Crystal, Theory, Energy barrier for the hop [eV]
"Ge hopping along O-Si⁴⁺-O in amorphous SiO2, model A (around 79: Si-O-Si 137° and 138°)", "r2SCAN (VASP, on a learned potential's structure)", 1.25
B jump across Si(II)-O-Si(IV) bridge no. 21 (bond angle 150°) in model B of the SiO2/Si(001) interface, "HSE06 (CP2K, on relaxed structures, auxiliary basis: admm-tzp, mesh: 1, relaxer: hse06, test path: True)", 0.53
O jump along the O–Si(4+)–O linkage around site 12 (∠Si–O–Si = 136° and 139°) in Si(001)–SiO2 interface model A, "HSE06 (VASP, on relaxed structures, arrangements: 3, test path: True)", 0.78